Simulation summary

1. amorphous indium gallium zinc oxide with an atomic ratio of In:Ga:Zn = 1:4:1, O atom (bonded to 2 Ga and 1 Zn; 2.50 Å from the defect) at interstitial H (charge +1; as a hydroxyl; nearest metals Ga at 2.3 Å, In at 2.8 Å, Ga at 3.0 Å, Zn at 3.1 Å and Ga at 3.2 Å): r²SCAN (remark: not checked against measurements; a learned potential made the glass; includes a lasting rearrangement of the glass; without the cell's charged background, about 0.2 eV higher per unit of positive charge; with the core hole its sign may differ) initial-state contribution to the O 1s binding energy shift from the average over O atoms in the defect-free film 0.41 eV, initial-state O 1s core-level shift (CLS) from the same atom's binding energy in the pristine structure 0.34 eV
2. amorphous GaZnO_x (Ga/Zn = 1/2), O atom (bonded to 3 Ga; 2.73 Å from the defect) at an O vacancy (charge 0; the missing O was bonded to 1 Ga and 2 Zn; nearest metals Zn at 1.3 Å, Ga at 1.6 Å, Zn at 2.2 Å, Zn at 3.4 Å and Ga at 3.4 Å): r²SCAN (remark: not checked against measurements; a learned potential made the glass; with the core hole its sign may differ) initial-state contribution to the O 1s binding energy shift from the average over O atoms in the defect-free film -0.20 eV, initial-state O 1s core-level shift (CLS) from the same atom's binding energy in the pristine structure -0.01 eV
3. amorphous indium gallium zinc oxide with an atomic ratio of In:Ga:Zn = 4:1:1, O atom (of a hydroxyl; neighbours In at 2.14 Å (which has 5 O), Zn at 2.21 Å (4 O), In at 2.27 Å (6 O); H at 0.984 Å; 0.98 Å from the defect) at interstitial H (charge -1; as a hydroxyl; nearest metals In at 2.4 Å, Ga at 2.5 Å, In at 2.5 Å, In at 2.6 Å and Zn at 2.7 Å): r²SCAN (remark: not checked against measurements; a learned potential made the glass; it may ionize in a larger cell; metals trap two of the electrons, and in HSE06 such forms are almost never as stable as charge +1; includes a lasting rearrangement of the glass; without the cell's charged background, about 0.2 eV higher per unit of positive charge; with the core hole its sign may differ) initial-state contribution to the O 1s binding energy shift from the average over O atoms in the defect-free film 1.31 eV, initial-state O 1s core-level shift (CLS) from the same atom's binding energy in the pristine structure 1.16 eV
4. amorphous In-Ga-Zn oxide (In:Ga:Zn = 2:3:1), O atom (bonded to 2 In and 1 Ga; 2.21 Å from the defect) at an O vacancy (charge +2; the missing O was bonded to 1 In and 2 Ga; nearest metals Ga at 2.3 Å, Ga at 2.4 Å, In at 2.6 Å, Zn at 2.8 Å and Ga at 3.1 Å): r²SCAN (remark: not checked against measurements; a learned potential made the glass; includes a lasting rearrangement of the glass; without the cell's charged background, about 0.2 eV higher per unit of positive charge; with the core hole its sign may differ) initial-state contribution to the O 1s binding energy shift from the average over O atoms in the defect-free film -0.20 eV, initial-state O 1s core-level shift (CLS) from the same atom's binding energy in the pristine structure 0.31 eV